Calculated properties

We ran RPBE on model 2 of the a-SiO2/a-InGaZnO4 interface with a nearby oxygen vacancy (1.8 Å into the amorphous SiO2 from interface 2, total charge 0, reaction: the O vacancy + H2 → 2 H on its cations) (remark: one path at one site in one model; not checked against measurements) and found that its forward barrier is 1.96 eV, its reverse barrier is 1.57 eV and its reaction energy (final less initial state) is 0.38 eV. When a regular O atom near the interface of amorphous HfO2 on amorphous InGaZn4O7 (3.1 Å into the amorphous HfO2 from interface 2, total charge +1, reaction: O-H → H on another O, sought towards the channel's middle) is calculated with HISS (remark: one path at one site in one model; not checked against measurements), the forward barrier is 0.46 eV. When an O vacancy near the interface of amorphous Al2O3 on ZnO(11-20) (3.8 Å into the ZnO from interface 1, total charge +1, reaction: H in the O vacancy → the vacancy + H on a nearby anion) is calculated with r²SCAN (remark: one path at one site in one model; not checked against measurements), the forward barrier is 1.94 eV. When V_O near the a-Al2O3/a-InGaZn4O7 interface (2.1 Å into the amorphous Al2O3 from interface 2, total charge +2, reaction: H in the O vacancy + H on a nearby anion → the vacancy + H2) is calculated with HISS (remark: one path at one site in one model; not checked against measurements), the forward barrier is 1.37 eV. When intact Ge–Ge bond close to the GeO2/Ge(001) interface (1.1 Å into the Ge from interface 1, total charge 0, reaction: among the atoms of Ge-Ge + NH3, a step that breaks Ge-Ge, Ge-Ge, Ge-N and N-H and forms Ge-H, Ge-N and Ge-H) is calculated with r²SCAN (remark: one path at one site in one model; a more direct path may be much lower; not checked against measurements), the forward barrier is 3.13 eV and the reverse barrier is 0.53 eV. We ran r²SCAN on an O vacancy near the interface of amorphous Al2O3 on amorphous InGaZnO4 (2.0 Å into the amorphous Al2O3 from interface 1, total charge +1, reaction: H in the O vacancy → the vacancy + H on a nearby anion) (remark: one path at one site in one model; not checked against measurements) and found that its forward barrier is 2.28 eV. We ran r²SCAN on an O vacancy near the interface of Al2O3 on cation-terminated In0.5Ga0.5As(001) (1.0 Å into the amorphous Al2O3 from interface 1, the upper cation-terminated (001) face of In0.5Ga0.5As against Al2O3, total charge +1, reaction: H in the O vacancy → the vacancy + H on a nearby anion) (remark: one path at one site in one model; not checked against measurements) and found that its forward barrier is 2.48 eV, its reverse barrier is 0.81 eV and its reaction energy (final less initial state) is 1.67 eV. When a Si dangling bond back-bonded to three O atoms near the SiO2/Si(111) interface (4.8 Å into the amorphous SiO2 from interface 2, total charge 0, reaction: Si• + H2 → Si-H + H) is calculated with LC-ωPBE (remark: one path at one site in one model; the same calculation in HSE06 missed its lab check), the forward barrier is 0.43 eV, the reverse barrier is 0.35 eV and the reaction energy (final less initial state) is 0.09 eV. When a Si dangling bond back-bonded to three N atoms near the interface of Si3N4 on the polar faces of GaN (5.1 Å into the amorphous Si3N4 from interface 2, the N face, (000-1), of GaN against Si3N4, total charge 0, reaction: Si-H → bare Si + H on a nearby anion) is calculated with r²SCAN (remark: one path at one site in one model; not checked against measurements), the forward barrier is 2.04 eV, the reverse barrier is 0.59 eV and the reaction energy (final less initial state) is 1.45 eV. When an undercoordinated Si atom with three O neighbours near the interface of 4H-SiC/SiO2 on the polar faces of the 4H-SiC (4.6 Å into the amorphous SiO2 from interface 1, the Si face, (0001), of 4H-SiC against SiO2, total charge 0, reaction: Si-F + H2O → Si-OH + HF) is calculated with r²SCAN+rVV10 (remark: one path at one site in one model; a higher saddle may be missing; not checked against measurements), the forward barrier is 1.51 eV and the reverse barrier is 1.09 eV. When V_O near the HfO2/Ge(001) interface (0.4 Å into the amorphous HfO2 from interface 1, the upper (001) face of Ge against HfO2, total charge +1, reaction: H in the O vacancy → the vacancy + H on a nearby anion) is calculated with HISS (remark: one path at one site in one model; may include a change elsewhere in the stack; not checked against measurements), the forward barrier is 0.86 eV, the reverse barrier is 2.40 eV and the reaction energy (final less initial state) is -1.54 eV. We ran HISS on a Si dangling bond (backed by two O and one Si) near the interface of SiO2 on Si0.75Ge0.25(110) strained to Si (1.4 Å into the amorphous SiO2 from interface 1, total charge 0, reaction: Si-H + H2O → Si-OH + H2) (remark: one path at one site in one model; not checked against measurements) and found that its forward barrier is 1.88 eV. When an O vacancy near the interface of HfO2/SiO2 on Si(110) (0.5 Å into the amorphous SiO2 from interface 1, the upper (110) face of Si against SiO2, total charge 0, reaction: Si-Si + H2 → Si-H + H-Si) is calculated with HSE06 (remark: one path at one site in one model; not checked against measurements), the forward barrier is 1.27 eV, the reverse barrier is 1.97 eV and the reaction energy (final less initial state) is -0.70 eV. We ran LC-ωPBE on a Ga dangling bond (backed by three N) near the interface of SiO2 on the polar faces of GaN (0.7 Å into the GaN from interface 1, the Ga face, (0001), of GaN against SiO2, total charge 0, reaction: among the atoms of Ga• + HF, a step that breaks N-Ga, Ga-F and O-H and forms Ga-H, Ga-F and Ga-O) (remark: one path at one site in one model; a more direct path may be much lower; more than one step, with one saddle converged; not checked against measurements) and found that its forward barrier is 1.97 eV and its reverse barrier is 0.68 eV. We ran r²SCAN+rVV10 on an O vacancy near the interface of amorphous HfO2 on amorphous InGa3Zn2O8 (2.5 Å into the amorphous InGa3Zn2O8 from interface 1, total charge 0, reaction: the O vacancy + H2 → 2 H on its cations) (remark: one path at one site in one model; not checked against measurements) and found that its forward barrier is 1.45 eV, its reverse barrier is 1.38 eV and its reaction energy (final less initial state) is 0.07 eV. We ran LC-ωPBE on an As_2O≡Ga• centre near the interface of Al2O3 on Ga-terminated GaAs(001) (0.5 Å into the GaAs from interface 2, the lower cation-terminated (001) face of GaAs against Al2O3, total charge 0, reaction: Ga• + HF → Ga-F + H) (remark: one path at one site in one model; the released atom ends up bonded, not free; not checked against measurements) and found that its forward barrier is 0.12 eV, its reverse barrier is 1.19 eV and its reaction energy (final less initial state) is -1.07 eV.